Q: What does DFT-PBE give for In$_2$AsSb (No. 156)?
A: The lattice constant a is 4.526 Å, the lattice constant c is 7.448 Å, the density is 5.357 g/cm³, the mean distance to the nearest neighbour is 2.734 Å and the shortest distance between two atoms is 2.688 Å.

Task: estimate the BLYP result for a $\mathrm{V_{F}}^{0}$ center in CaCrF$_4$ (No. 140) (24-atom cell).
Answer: net spin moment of the cell 17 μB and largest spin moment on one atom 3.254 μB

Task: estimate the DFT-PBEsol result for the (10-11) surface of GaAlO3 (R-3) (8.1 Å film).
Answer: surface energy 1.90 J/m2

Q: What does DFT-PBEsol give for a $\mathrm{O_{N}}$ center (site 2 of 6) in InAlN$_2$ (No. 156) (1 in 18)?
A: The lattice constant a is 3.307 Å, the lattice constant c is 16.47 Å, the mean distance from the doped site to its 4 nearest neighbours is 2.050 Å and the change in volume per atom is 0.662 %.

Q: What does PBEsol+D3 give for a $\mathrm{V_{Al}}^{0}$ center in InAlO$_3$ (No. 155) (40-atom cell, from the pure elements) (remark: doubtful: it includes the strain energy of another functional's geometry)?
A: The defect formation energy is 11.92 eV.

Task: estimate the DFT-PBE result for Al3InSb3As (R3m).
Answer: density 4.419 g/cm³, mean distance to the nearest neighbour 2.621 Å, lattice constant a 8.767 Å, lattice constant c 10.77 Å, mean distance from Sb to its 4 nearest neighbours 2.724 Å and mean distance from As to its 4 nearest neighbours 2.588 Å

Q: What does DFT-PBE give for YAlSi (Cmcm)?
A: The energy of formation is -0.64 eV/atom.

Q: What does DFT-PBE give for a neutral O vacancy in CdZnO2 (P-4m2) (under -2.4% of biaxial strain in the (001) plane (on the ordered crystal's own axes), 32-atom cell, from the pure elements) (remark: doubtful: it includes the strain energy of another functional's geometry)?
A: The defect formation energy is 2.58 eV.

Q: What does DFT-PBEsol give for the (110) surface of IrNi$_2$Au (No. 47) (4.3 Å film)?
A: The work function is 5.33 eV.

Q: What does DFT-PBE give for a $\mathrm{V_{In}}^{0}$ center (site 1 of 3) in In$_3$GaO$_6$ (No. 146) (40-atom cell)?
A: The mean outward shift of the defect site's first shell of neighbours is 0.161 Å and the largest shift of a host atom is 0.215 Å.

Q: What does DFT-PBEsol give for a $\mathrm{Sb_{S}}$ center in a sheet of hafnium disulfide (12.5% Sb) (remark: doubtful)?
A: The net spin moment of the cell is 0.117 μB and the largest spin moment on one atom is 0.028 μB.

Q: What does r²SCAN+D4 give for a $\mathrm{V_{Al}}^{0}$ center (site 3 of 4) in BAlSbAs (No. 1) (48-atom cell, from the pure elements) (remark: doubtful: it includes the strain energy of another functional's geometry)?
A: The defect formation energy is 2.03 eV.

Task: estimate the PBE+D3(BJ) result for AgAu$_3$In$_4$N$_4$I$_4$ (No. 5).
Answer: energy of mixing from AgInNI and AuInNI in the I212121 structure -3.338 meV/atom

In experiments on BN (cubic, F-43m), the electron affinity is -0.3 eV.
Q: What does DFT-r2SCAN give for a 2D sheet of boron nitride (No. 187) (1 layer)?
A: The electron affinity is 0.81 eV.

Task: estimate the DFT-PBEsol result for a $\mathrm{Pt_{Ni}}^{0}$ center in CuAu-type NiPt (32-atom cell).
Answer: density of states within about 0.4 eV of the Fermi level 1.413 states/eV per atom, spin polarisation near the Fermi level -37.79 % and largest spin moment on one atom 0.798 μB

Q: What does DFT-PBEsol give for the (110) surface of MgZnO2 (P4/mmm) (4.2 Å film)?
A: The ionization energy is 4.63 eV.